Computed values

Task: estimate the optB86b-vdW on r2SCAN geometries result for Mg migration by the interstitial mechanism in ZrB2 [P6/mmm] (remark: not checked against measurements).
Answer: migration barrier (within the (001) plane) 2.41 eV, migration barrier (in all three dimensions) 3.06 eV, energy of the true interstitial above the lowest form, where it takes a host atom's site 1.97 eV and migration barrier as a true interstitial, never resting on a host atom's site 0.43 eV

Q: What does r2SCAN+rVV10 give for a gain peak (mostly the symmetric C-H stretch of CH3 bonded to Hf) in the infrared difference spectrum (after less before, reacting groups only, field normal to the surface, 20 cm-1 line width) of the step O-H* + HfCp2Me2 → O-Hf(C5H5)2Me* + CH4 on OH-terminated α-cristobalite SiO2(101) with 4.9 single Si-OH groups per nm² (cell area 1.6 nm²) (remark: not checked against measurements; the product may have lower forms)?
A: The infrared intensity gained (per cell, as that of one line of the same height) is 3.7 km/mol.